Calculated properties

According to r2SCAN+rVV10, the (102) surface plane of GeIn2N4Zn (No. 121) has an ionization potential (IP) of 5.3 eV.
At the r2SCAN level, the (01-2) surface plane of HgO3V (No. 2) shows an ionization potential (IP) of 6.7 eV.
At the r2SCAN+rVV10 level, the (010) surface of Al4SbAs3 (Pmn21) shows an ionization potential (IP) of 5.3 eV.
At the r2SCAN level, the (100) surface plane of DyLaO5S2Ti2 (No. 12) (remark: 4f levels left out) shows an ionization potential (IP) of 6.6 eV.